Simulation summary

r2SCAN+SOC run on Zr2TiGe2 in P4/mbm, (100) surface, 10.4 Å film finished: calculated E_gap = 0.00 eV